First-principles data

When the reaction toluidine → C7H8N* + H* (by N-H scission, opening one of the surface's Si-O bonds; toluidine = p-toluidine) on methylated amorphous SiO₂ as a model for SiOCH, with 2.8 Si–CH₃ nm⁻² and 1.4 OH nm⁻² (1.45 nm² cell) is calculated with optB88-vdW//r²SCAN+rVV10 (remark: r2SCAN+rVV10 missed its lab check on barriers; one patch of a glass that a learned potential made; the slab may have a lower form), the activation barrier (from the adsorbed state) is 1.91 eV and the transition-state energy (relative to the separated reactants) is 0.64 eV.